Relaxed structures from a DFT study of the gas-phase oxidative addition Mo(CH2CHCHCH2)2 + CH3CH2I → Mo(CH2CHCHCH2)2(C2H5)I

They can include metastable forms and fragments. Learned potentials proposed many of the starting structures.

A free molecule (8 C, 12 H and 1 Mo atoms, triplet), relaxed in ωB97X-D3(BJ):
21
pbc="F F F"
Mo 0.254 -0.048 -0.123
C 0.421 1.724 1.222
H 1.014 1.729 2.14
H -0.626 2.019 1.367
C 1.088 2.051 0.006
H 2.172 2.208 0.004
C 0.452 1.904 -1.248
H 1.084 1.955 -2.141
C -0.885 1.425 -1.352
H -1.267 1.208 -2.353
H -1.651 1.786 -0.653
C 0.097 -1.275 1.734
H -0.983 -1.285 1.929
H 0.706 -1.101 2.624
C 0.641 -2.112 0.718
H 1.669 -2.48 0.807
C 0.006 -2.258 -0.537
H 0.584 -2.729 -1.34
C -1.205 -1.575 -0.842
H -1.568 -1.625 -1.872
H -2.004 -1.519 -0.092

A free molecule (8 C, 12 H and 1 Mo atoms, singlet), relaxed in ωB97X-D3(BJ):
21
pbc="F F F"
Mo 0.169 0.388 -0.306
C -1.965 0.858 -0.656
H -2.317 1.893 -0.722
H -2.556 0.234 0.023
C -1.381 0.302 -1.839
H -1.247 0.932 -2.726
C -0.65 -0.931 -1.8
H -0.028 -1.182 -2.666
C -0.533 -1.676 -0.587
H -1.41 -1.839 0.053
H 0.172 -2.512 -0.598
C -0.222 0.454 1.832
H -0.003 1.48 2.161
H -1.131 0.048 2.286
C 0.853 -0.476 1.615
H 0.727 -1.53 1.871
C 2.001 -0.121 0.869
H 2.687 -0.917 0.568
C 2.086 1.18 0.25
H 1.849 2.078 0.843
H 2.898 1.339 -0.468

A free molecule (10 C, 17 H, 1 I and 1 Mo atoms, singlet), relaxed in ωB97X-D3(BJ):
29
pbc="F F F"
Mo 0.091 -0.289 -0.032
C -0.52 1.328 -1.336
H 0.11 2.224 -1.337
H -1.577 1.611 -1.342
C -0.153 0.326 -2.381
H 0.193 -0.694 -1.937
H 0.717 0.595 -2.994
H -0.986 -0.015 -3.009
C 0.646 1.572 1.177
H -0.064 2.007 1.883
H 1.07 2.306 0.489
C 1.474 0.511 1.635
H 1.412 0.114 2.649
C 2.265 -0.15 0.677
H 2.797 -1.066 0.937
C 2.161 0.328 -0.659
H 2.627 -0.285 -1.435
H 2.173 1.406 -0.849
C -0.608 -1.447 1.82
H 0.032 -1.521 2.701
H -0.933 -2.413 1.434
C -1.451 -0.317 1.688
H -1.473 0.486 2.428
C -2.134 -0.155 0.467
H -2.698 0.759 0.277
C -1.918 -1.17 -0.509
H -2.314 -0.986 -1.511
H -1.935 -2.223 -0.218
I 0.996 -2.841 -0.71

The reactants' complex (10 C, 17 H, 1 I and 1 Mo atoms, triplet), relaxed in ωB97X-D3(BJ):
29
pbc="F F F"
Mo 0.273 0.101 -0.654
C 0.971 1.909 0.553
H 1.441 1.806 1.536
H 0.123 2.602 0.52
C 1.801 1.754 -0.592
H 2.858 1.496 -0.477
C 1.231 1.678 -1.889
H 1.873 1.386 -2.726
C -0.191 1.804 -2.051
H -0.583 1.625 -3.058
H -0.708 2.613 -1.519
C 0.465 -1.633 0.765
H -0.207 -2.447 0.462
H 0.52 -1.495 1.85
C 1.693 -1.463 0.04
H 2.616 -1.166 0.548
C 1.679 -1.503 -1.377
H 2.588 -1.209 -1.912
C 0.453 -1.672 -2.078
H 0.468 -1.534 -3.164
H -0.285 -2.397 -1.719
C -2.098 0.065 2.809
H -2.583 1.048 2.909
H -1.025 0.227 2.628
H -2.214 -0.476 3.763
C -2.712 -0.743 1.682
H -3.801 -0.851 1.774
H -2.256 -1.734 1.575
I -2.392 0.212 -0.197
